Computed values

At the r2SCAN level, monoclinic Pt₂CaBa₃O₉ (No. 15) shows a Ca-site Vzz of -0.29 ×10²¹ V/m², an asymmetry parameter η of the Ca EFG tensor of 0.62, a Ca quadrupolar coupling constant CQ (absolute value) of 0.290 MHz and a highest NQR transition frequency for Ca of 0.060 MHz. According to r2SCAN, orthorhombic PdHfSb (No. 62) has a resistivity × MFP, worst axis of 48.2 ×10⁻¹⁶ Ω m².